LC-ωPBE predicts that a Si dangling bond back-bonded to three O atoms near the interface of SiO2 on Si0.75Ge0.25(110) strained to Si (4.3 Å into the amorphous SiO2 from interface 2, total charge 0, reaction: Si• + H2O → Si-OH + H) (remark: one path at one site in one model; an end point may not be fully relaxed; not checked against measurements) has a forward barrier of 0.42 eV, a reverse barrier of 1.11 eV and a reaction energy (final less initial state) of -0.69 eV.
DFT (r2SCAN) gives a Si dangling bond (three O back bonds) near the interface of SiO2 with the polar faces of 4H-SiC (4.6 Å into the amorphous SiO2 from interface 1, the Si face, (0001), of 4H-SiC against SiO2, total charge 0, reaction: Si-H + H2O → Si-OH + H2) (remark: one path at one site in one model; not checked against measurements) a forward barrier of 1.81 eV, a reverse barrier of 2.57 eV and a reaction energy (final less initial state) of -0.75 eV.
r2SCAN+rVV10 gives an unsaturated bond on a Si atom bonded to three N atoms, close to the interface of Si3N4 on the polar faces of GaN (1.0 Å into the amorphous Si3N4 from interface 2, the N face, (000-1), of GaN against Si3N4, total charge 0, reaction: Si-H + HF → Si-F + H2) (remark: one path at one site in one model; not checked against measurements) a forward barrier of 1.96 eV, a reverse barrier of 1.77 eV and a reaction energy (final less initial state) of 0.19 eV.
DFT (r2SCAN) predicts that an O vacancy near the interface of monoclinic HfO2(001) on amorphous SiO2 (0.5 Å into the monoclinic HfO2 from interface 2, total charge +1, reaction: H in the O vacancy → the vacancy + H on a nearby anion) (remark: one path at one site in one model; not checked against measurements) has a forward barrier of 2.51 eV, a reverse barrier of 0.35 eV and a reaction energy (final less initial state) of 2.16 eV.
DFT (r2SCAN) predicts that an O vacancy near the interface of amorphous Al2O3 on amorphous In3GaZn2O8 (1.3 Å into the amorphous In3GaZn2O8 from interface 1, total charge 0, reaction: the O vacancy + H2 → 2 H on its cations) (remark: one path at one site in one model; not checked against measurements) has a forward barrier of 0.61 eV, a reverse barrier of 1.32 eV and a reaction energy (final less initial state) of -0.71 eV.
DFT (r2SCAN) predicts that V_O defect in the interface region of a-HfO2 on a-In2O3 (1.0 Å into the amorphous HfO2 from interface 1, total charge +2, reaction: among the atoms of H in the O vacancy + H on a nearby anion, a step that breaks In-H, Hf-H and O-H and forms In-H, Hf-H and O-H) (remark: one path at one site in one model; a more direct path may be much lower; not checked against measurements) has a forward barrier of 1.50 eV and a reverse barrier of 1.50 eV.
hybrid DFT (HSE06) gives N_2O≡Si dangling bond near the Si(001)/Si2N2O interface (3.4 Å into the amorphous Si2N2O from interface 2, total charge +1, reaction: Si-H + H on an anion → bare Si + H2) (remark: one path at one site in one model; the bonds that change differ from those named; the reactants have a lower arrangement; not checked against measurements) a forward barrier of 0.46 eV and a reaction energy (final less initial state) of -0.27 eV.
HISS predicts that an O vacancy near the interface of amorphous Al2O3 on amorphous InGaZn4O7 (0.2 Å into the amorphous InGaZn4O7 from interface 2, total charge 0, reaction: the O vacancy + H2 → 2 H on its cations) (remark: one path at one site in one model; an end point may not be fully relaxed; not checked against measurements) has a forward barrier of 0.83 eV.
DFT (r2SCAN) gives V_O defect in the interface region of a-SiO2 on a-InGaZnO4 (0.1 Å into the amorphous SiO2 from interface 2, total charge 0, reaction: the O vacancy + H2 → 2 H on its cations) (remark: one path at one site in one model; not checked against measurements) a forward barrier of 1.35 eV, a reverse barrier of 2.25 eV and a reaction energy (final less initial state) of -0.90 eV.
DFT (r2SCAN) gives threefold-coordinated Si atom bonded to two Si and one O, close to the SiO2/Si(001) interface (1.2 Å into the Si from interface 1, total charge 0, reaction: Si• + H2 → Si-H + H) (remark: one path at one site in one model; the released atom ends up bonded, not free; the same calculation in HSE06 missed its lab check) a forward barrier of 0.85 eV, a reverse barrier of 1.27 eV and a reaction energy (final less initial state) of -0.41 eV.
DFT (r2SCAN) gives host In-O bond close to the interface of an amorphous HfO2 film on amorphous InGaZn4O7 (0.7 Å into the amorphous InGaZn4O7 from interface 2, total charge 0, reaction: In-O + H2 → In-H + H-O) (remark: one path at one site in one model; not checked against measurements) a forward barrier of 1.45 eV, a reverse barrier of 1.31 eV and a reaction energy (final less initial state) of 0.14 eV.
DFT (r2SCAN) predicts that host Hf-O bond close to the interface of an amorphous HfO2 film on amorphous InGa3Zn2O8 (3.0 Å into the amorphous HfO2 from interface 1, total charge 0, reaction: among the atoms of Hf-O + HF, a step that breaks O-Hf, O-H, O-Hf, O-Hf, Hf-O, Hf-O and Hf-F and forms Zn-O, O-Hf, O-Hf, O-Hf, O-Hf, O-Hf, O-H, Hf-F, Hf-O, Hf-F and Hf-O) (remark: one path at one site in one model; a more direct path may be much lower; may include a change elsewhere in the stack; more than one step, with one saddle converged; not checked against measurements) has a forward barrier of 1.07 eV and a reverse barrier of 1.01 eV.